DFT results

## sodium palladium oxide (Na2PdO3) (C2/m, No. 12)
r2SCAN results
nearest-neighbour bond length d(Pd–O): 2.04 angstrom
nearest-neighbour bond length d(Na–O): 2.24 angstrom

## beta-CdP2 (P4_32_12, No. 96)
r2SCAN results
P–P nearest-neighbor distance: 2.17 angstrom
nearest-neighbour bond length d(Cd–P): 2.55 angstrom